* non-crystalline In-Ga oxide of metal composition In:Ga = 3:1, In atom (bonded to 6 O; 2.79 Å from the defect) at interstitial H (charge +1; as a hydroxyl; nearest metals In at 2.6 Å, In at 2.7 Å, In at 2.8 Å, Ga at 2.9 Å and In at 3.5 Å): r²SCAN (remark: such values missed their lab check, which had only other elements; a learned potential made the glass) quadrupole coupling C_Q of ¹¹⁵In -182 MHz, field-gradient asymmetry η 0.76
* vacancy-compensated Dy-doped ZrO2 (monoclinic, P21/c) with 18.8% Dy on cation sites and 4.69% vacancies on O sites, stress-free, Zr26Dy6O61 SQS supercell, one configuration: HSE06 on r2SCAN+rVV10 geometries (remark: not checked against measurements; 4f levels left out) calculated band gap (counting any defect levels) 5.2 eV
* anatase-type TiO2 with Ti-site co-doping by 2 Zn and 4 Ta per 12 formula units, most stable of the configurations tested, unstressed P-1 structure, axes as in ideal anatase with a ≤ b: GGA-PBEsol (remark: the same calculation in r2SCAN+rVV10 missed its lab check) soft-mode frequency along a 228 cm-1, soft-mode frequency along b 112 cm-1, soft-mode frequency along c 207 cm-1, soft-mode share of the ionic permittivity along a 0.30, soft-mode share of the ionic permittivity along b 0.12, soft-mode share of the ionic permittivity along c 0.12
* gas-phase dissociative electron attachment e⁻ + InMe2(CH2Ph) → InMe2⁻ + CH2Ph: B2GP-PLYP-D3(BJ)//ωB97X-D3(BJ) (remark: not checked against measurements; spin-contaminated) thermochemical threshold energy at 0 K 1.17 eV